DFT results

Calculations on Ti4N (space group Cmmm) with r2SCAN+DMFT at 600 K with a fixed double counting yield a magnetic ions' share of the states at the poorer edge of the gap by DMFT, taken as 0 if there is no gap or a wide band sets it of 0.00 %. Calculations on Ti4CrGe3 (space group P-31m) (double counting: fixed, bands: r2scan, kelvin: 600) with r2SCAN+DMFT at 600 K with a fixed double counting yield a magnetic ions' share of the states at the poorer edge of the gap by DMFT, taken as 0 if there is no gap or a wide band sets it of 0.00 %. Calculations on Ca3Pd4P4 (space group Immm) (double counting: fixed, bands: pbesol, kelvin: 600) with PBEsol+DMFT at 600 K with a fixed double counting yield a magnetic ions' share of the states at the poorer edge of the gap by DMFT, taken as 0 if there is no gap or a wide band sets it of 0.00 %. With PBEsol+DMFT at 600 K, we obtain for tetragonal tungsten bronze Ba3Nb5O15 a magnetic ions' share of the states at the poorer edge of the gap by DMFT, taken as 0 if there is no gap or a wide band sets it of 0.00 %. Calculations on Fe2Cd (space group Fd-3m) (u: 6.6, double counting: fixed, bands: pbesol, kelvin: 600) with PBEsol+DMFT at 600 K with U = 6.6 eV and a fixed double counting yield a magnetic ions' share of the states at the poorer edge of the gap by DMFT, taken as 0 if there is no gap or a wide band sets it of 0.00 %. Calculations on L12 CoNi3 (space group Pm-3m) with PBEsol+DMFT at 600 K with a fixed double counting yield a magnetic ions' share of the states at the poorer edge of the gap by DMFT, taken as 0 if there is no gap or a wide band sets it of 0.00 % and a mean lasting moment of the Co atoms by DMFT of 1.33 μB.